Computed values

Calculations on Cl2Cs2F2Zn in Pnma (temperature: 800) with PET-MAD, by heating in classical dynamics yield a first structural phase transition temperature (change in average-structure symmetry, MD with a universal MLIP) of 75 K.

With r2SCAN, we obtain for B2Li2Rh3 in Pbam a formation energy from the elements of -0.53 eV/atom.

Calculations on BaF8Sc2 in Cmmm with r2SCAN+rVV10 yield a magnetic moment of 0.00 Bohr magnetons per atom.

With PBE+U, we obtain for CuFe3La4O12 in P-1 a ρ_calc of 6.56 g/cm3.

Calculations on MgNiO3 in P6322 with r2SCAN+U yield a magnetic moment of 0.00 Bohr magnetons per atom.

Calculations on HNdO2 in P21 with r2SCAN yield a formation energy from the elements of -2.75 eV/atom.

With r2SCAN, we obtain for LiNbO6Y2 in P21/c a formation energy from the elements of -3.34 eV/atom.

With r2SCAN+U, we obtain for Gd6O12W in R-3 a highest magnetic moment on any atom of 6.83 Bohr magnetons, a magnetization of 0.00 T and an E(lowest non-FM order) − E(FM) of -5 meV per magnetic atom.